First-principles data

V2CuAu in P4mm, 197Au Mössbauer spectrum | DFT (r2SCAN) | quadrupole splitting (Au): -1.50 mm/s | field gradient Vzz (Au): -14.1 ×10²¹ V/m² | field gradient's asymmetry (Au): 0.00
Ag4HgGe2S7 in Cc | GW (G0W0 from r²SCAN) | theoretical band gap: 1.83 eV
Zr3I2Br4 in P3m1 | r²SCAN+rVV10 shifted to the HSE06 gap | direct absorption at 589 nm: 32 per μm
triclinic Ni$_3$Mn$_2$V(PO$_4$)$_6$ in P1, No. 1 | r²SCAN+U | mean Bader basin volume (Ni): 8.4 Å³ | mean Bader basin volume (Mn): 9.2 Å³ | mean Bader basin volume (V): 6.4 Å³ | mean Bader basin volume (P): 2.9 Å³ | mean Bader basin volume (O): 14.7 Å³
tetragonal Ti$_2$Ni$_2$RhIrGa$_2$ in P$\bar{4}$m2, No. 115 | DFT (r2SCAN) | field gradient Vzz (Ir): 0.73 ×10²¹ V/m² | field gradient's asymmetry (Ir): 0.80 | quadrupole coupling size (Ir): 14.5 MHz | highest NQR line (Ir): 7.98 MHz | field gradient's asymmetry (Ga): 0.10
rhombohedral Cu$_3$AuS$_2$ in R$\bar{3}$m, No. 166, gold-197 Mössbauer spectra | DFT (r2SCAN) | quadrupole splitting (Au): -5.29 mm/s | field gradient Vzz (Au): -49.9 ×10²¹ V/m² | field gradient's asymmetry (Au): 0.00
monoclinic NaCrCl$_4$ in C2/c, No. 15 | r²SCAN+SOC | orbital moments (spins along [0.24 0 1], Cr): -0.015 μB | orbital moments (spins along b, Cr): -0.017 μB
triclinic CuGaBrCl$_3$ in P1, No. 1 | r²SCAN+rVV10 | rms displacement at 298 K (Cu, a): 0.190 Å | rms displacement at 298 K (Cu, b): 0.182 Å | rms displacement at 298 K (Cu, c): 0.178 Å | rms displacement at 298 K (Ga, a): 0.141 Å | rms displacement at 298 K (Ga, b): 0.139 Å | rms displacement at 298 K (Ga, c): 0.129 Å
monoclinic SrFe(AsO$_4$)$_2$ in C2/m, No. 12 | r²SCAN+SOC | magnetic anisotropy constant: 0.034 MJ/m³ | magnetic anisotropy energy: 0.034 meV per magnetic atom
tetragonal Cs$_2$AuHgCl in P4/nmm, No. 129, gold-197 Mössbauer spectra | r²SCAN+rVV10 | quadrupole splitting (Au): -0.44 mm/s | field gradient Vzz (Au): -4.15 ×10²¹ V/m² | field gradient's asymmetry (Au): 0.00
Zr6VGa2 in P-62m | DFT (r2SCAN) | mean spins by Hirshfeld partitioning (V): 1.13 μB
SrHfO3 in Pnma, interstitial Hf | r²SCAN with HSE06 band edges | transition level above valence band (+4/+2): 4.31 eV | transition level below conduction band (+4/+2): 1.54 eV | transition level above valence band (+2/0): 4.88 eV | transition level below conduction band (+2/0): 0.98 eV | transition level above valence band (0/-1): 5.43 eV | transition level below conduction band (0/-1): 0.42 eV
AlAsO4 in I-4, at 600 K | DFT (r2SCAN) | lattice thermal conductivity (a): 7.6 W/(m K) | lattice thermal conductivity (b): 7.6 W/(m K) | lattice thermal conductivity (c): 4.7 W/(m K)
monoclinic CsTl$_2$IrBr$_8$ in P2/m, No. 10 | r²SCAN+rVV10 | states at Fermi level with spin-orbit coupling: 0.29 per eV per atom
monoclinic Na$_2$BeB$_2$O$_5$ in C2/c, No. 15, B interstitial | r²SCAN with HSE06 band edges (remark: further charges may be stable) | transition level above valence band (+3/+1): 3.22 eV | transition level below conduction band (+3/+1): 3.54 eV | transition level above valence band (+1/0): 4.63 eV | transition level below conduction band (+1/0): 2.13 eV | transition level above valence band (0/-1): 4.95 eV | transition level below conduction band (0/-1): 1.81 eV
Sr3Ni2O5 in Immm | r²SCAN+U | electron polaron mass: 1.7 m_e
orthorhombic MnFe$_2$Ga$_3$ in Cmmm, No. 65 | r²SCAN+SOC | orbital moments (spins along a, Mn): 0.015 μB | orbital moments (spins along a, Fe): 0.058 μB | orbital moments (spins along b, Mn): 0.015 μB | orbital moments (spins along b, Fe): 0.057 μB
tetragonal iron(II) sulfide, (001) surface, S-terminated, with 2 Fe beneath, from the bulk band edges | hybrid DFT (HSE06) | surface electron affinity: 3.96 eV
Pd$_2$Si (10$\bar{1}$0) (P$\bar{6}$2m) deposited on CaZnF$_4$ (101) (I4$_1$/a) | r²SCAN+rVV10 | shortest distance across: 1.65 Å | interface dipole: -0.17 eV
Zr6Os7Ga16 in Fm-3m, 189Os Mössbauer spectrum | DFT (r2SCAN) | mean isomer shift against a source of ¹⁸⁹Ir: 0.18 mm/s
monoclinic YSc$_3$Se$_6$ in P2$_1$/m, No. 11, Mn-for-Sc substitution, 2e site, x = 0.71, y = 0.25, z = 0.98, in the growth limit that most favours the defect | r²SCAN with HSE06 band edges | formation energy with Fermi level in mid gap: 0.34 eV
hexagonal Zr$_6$MnSe$_2$ in P$\bar{6}$2m, No. 189 | r²SCAN+SOC | orbital moments (spins along c, Mn): 0.003 μB | orbital moments (spins along a, Mn): 0.001 μB
orthorhombic YFe$_2$Si$_3$ in Cmcm, No. 63 | r²SCAN+SOC | orbital moments (spins along a, Fe): 0.039 μB | orbital moments (spins along b, Fe): 0.037 μB
AsSeI in P21/c | HSE06+SOC | undoped Seebeck coefficient (best conducting, 900 K): -752 μV/K | undoped Seebeck coefficient (third, 900 K): -410 μV/K
monoclinic AuGe$_5$Te$_4$ in Cm, No. 8 | r²SCAN+rVV10 | field gradient Vzz (Au): -12.7 ×10²¹ V/m² | field gradient's asymmetry (Au): 0.07 | quadrupole coupling size (Au): 168 MHz | highest NQR line (Au): 84.1 MHz
Cs3AuIBr in P21/m | r²SCAN+rVV10 | field gradient Vzz (Au): 23.1 ×10²¹ V/m² | field gradient's asymmetry (Au): 0.97 | quadrupole coupling size (Au): 305 MHz | highest NQR line (Au): 175 MHz
monoclinic Sr$_6$Ag$_2$O in P2$_1$/c, No. 14 | DFT (r2SCAN) | net magnetic moment: 0.00 μB per atom
chalcopyrite magnesium silicon arsenide | DFT (r2SCAN) | hole polaron mass: 0.37 m_e
tetragonal CrCoIr$_6$ in P4/mmm, No. 123 | r²SCAN+SOC | orbital moments (spins along c, Cr): 0.031 μB | orbital moments (spins along [110], Co): 0.107 μB
hexagonal ZrIrSi in P$\bar{6}$2m, No. 189 | DFT (r2SCAN) | field gradient's asymmetry (Zr): 0.21 | field gradient Vzz (Ir): -5.32 ×10²¹ V/m² | field gradient's asymmetry (Ir): 0.30
rhombohedral Ca$_4$NiO$_6$ in R$\bar{3}$c, No. 167, antisite Ni on the Ca sublattice, on the 6a site, fractional coordinates 0, 0, 0.25 | r²SCAN with HSE06 band edges (remark: further charges may be stable) | zero phonon line (electron capture at charge +1): 1.66 eV | relaxation energy (electron capture at charge +1): 1.11 eV | mean phonon energy (electron capture at charge +1): 40 meV | lower bound on the Huang Rhys factor (electron capture at charge +1): 27.6 | classical barrier to nonradiative capture (electron capture at charge +1): 0.07 eV
rhombohedral Cs$_2$Sc$_7$CCl$_{18}$ in R$\bar{3}$, No. 148 | hybrid DFT (HSE06) | sizes of the largest moments within atomic spheres (Sc): 0.14 μB